Computed values

ωB97X-D3(BJ) predicts that gaseous InBr3(thf)⁻ (doublet, anion of: tribromo(tetrahydrofuran)indium) has a maximum Hirshfeld Nα − Nβ on one Br atom of 0.16 and a Hirshfeld spin population on the tetrahydrofuran ligand of 0.00.

ωB97X-D3(BJ) gives gaseous GaBr3(SMe2)⁺ (doublet, cation of: tribromo(dimethyl sulfide)gallium) a maximum Hirshfeld Nα − Nβ on one Br atom of 0.49 and a Hirshfeld spin population on the dimethyl sulfide ligand of 0.00.

ωB97X-D3(BJ) predicts that gaseous BBr3(PMe3)⁺ (doublet, cation of: tribromo(trimethylphosphine)boron) has a maximum Hirshfeld Nα − Nβ on one Br atom of 0.49 and a Hirshfeld-integrated spin density ρs on the PMe3 group of 0.00.

ωB97X-D3(BJ) gives gaseous BBr3(thf)⁺ (doublet, cation of: tribromo(tetrahydrofuran)boron) a maximum Hirshfeld Nα − Nβ on one Br atom of 0.51 and a Hirshfeld spin population on the tetrahydrofuran ligand of 0.00.

ωB97X-D3(BJ) gives gaseous BBr3(py)⁻ (doublet, anion of: tribromo(pyridine)boron) a maximum Hirshfeld Nα − Nβ on one Br atom of 0.02 and a Hirshfeld spin population on the pyridine ligand of 0.94.